[HSE06 ΔSCF on r2SCAN+rVV10 geometries] AlN(10-10) fully covered with Al-OH and N-H groups (one OH per top Al, one H per top N), C atom (bonded to 3 H and Ga; one of 3 alike) of intact adsorbed GaMe3, coverage 1.08 per nm² (remark: its lab check passed, but had no case like this; the surface is metastable, as it has a lower form): BE(C 1s) relative to E_vac of the surface prior to adsorption (single-line experimental calibration) = 287.94 eV
[r2SCAN ΔSCF on r2SCAN+rVV10 geometries] amorphous Al2O3 with 7.2 OH per nm², C atom (in a molecule with no bond to the surface; bonded to 2 H and 2 C; one of 2 alike) of intact adsorbed (benzene)(1,3-cyclohexadiene)ruthenium, coverage 0.90 per nm² (remark: its lab check passed, but had no case like this; one small patch, and a learned potential made the glass; the surface is metastable, as it has a lower form): BE(C 1s) relative to E_vac of the surface prior to adsorption (single-line experimental calibration) = 289.29 eV